{"formula": "Ta2AlC", "sg": "R3m", "xc": "DFT-r2SCAN", "maximum ρλ over the transport axes [×10⁻¹⁶ Ω m²]": 52.2}
{"formula": "SrTiNi₂", "sg": "P4/mmm, tetragonal", "xc": "DFT-r2SCAN", "maximum ρλ over the transport axes [×10⁻¹⁶ Ω m²]": 23.0}
{"formula": "FePt₂", "sg": "I4/mmm, tetragonal", "xc": "DFT-r2SCAN", "maximum ρλ over the transport axes [×10⁻¹⁶ Ω m²]": 15.5, "spin polarization P of the electric current [%]": 28}
{"formula": "BaCuSe2", "sg": "P4/nmm", "xc": "r2SCAN+rVV10", "maximum ρλ over the transport axes [×10⁻¹⁶ Ω m²]": 112}
{"formula": "TiCrB₂", "sg": "Amm2, orthorhombic", "xc": "DFT-r2SCAN", "maximum ρλ over the transport axes [×10⁻¹⁶ Ω m²]": 43.4}
{"formula": "CoRhIrPt", "sg": "P4mm, tetragonal", "xc": "DFT-r2SCAN", "maximum ρλ over the transport axes [×10⁻¹⁶ Ω m²]": 22.6}
{"formula": "SrPtGa₄", "sg": "Cmcm, orthorhombic", "xc": "DFT-r2SCAN", "maximum ρλ over the transport axes [×10⁻¹⁶ Ω m²]": 24.7}
{"formula": "Ru₂GaB₂", "sg": "I4/mmm, tetragonal", "xc": "DFT-r2SCAN", "maximum ρλ over the transport axes [×10⁻¹⁶ Ω m²]": 49.7}
{"formula": "Ag2Zn9Ga", "sg": "P4/mmm", "xc": "DFT-r2SCAN", "maximum ρλ over the transport axes [×10⁻¹⁶ Ω m²]": 11.0}
{"formula": "Y₂NiAs₂", "sg": "P6₃/mmc, hexagonal", "xc": "DFT-r2SCAN", "maximum ρλ over the transport axes [×10⁻¹⁶ Ω m²]": 72.9}
{"formula": "ScNiSi", "sg": "Pnma, orthorhombic", "xc": "DFT-r2SCAN", "maximum ρλ over the transport axes [×10⁻¹⁶ Ω m²]": 37.4}
{"formula": "Ag₃ScSb₃Se₈", "sg": "R3̄m, rhombohedral", "xc": "DFT-r2SCAN", "maximum ρλ over the transport axes [×10⁻¹⁶ Ω m²]": 42.6}
{"formula": "Nb₁₃In₂", "sg": "P1̄, triclinic", "xc": "DFT-r2SCAN", "maximum ρλ over the transport axes [×10⁻¹⁶ Ω m²]": 20.9}
{"formula": "ZrNi3As2", "sg": "C2/m", "xc": "DFT-r2SCAN", "maximum ρλ over the transport axes [×10⁻¹⁶ Ω m²]": 27.4}
{"formula": "Y₆Mg₅Zn", "sg": "Cmmm, orthorhombic", "xc": "DFT-r2SCAN", "maximum ρλ over the transport axes [×10⁻¹⁶ Ω m²]": 18.9}
{"formula": "YMoC₂", "sg": "Pnma, orthorhombic", "xc": "DFT-r2SCAN", "maximum ρλ over the transport axes [×10⁻¹⁶ Ω m²]": 28.0}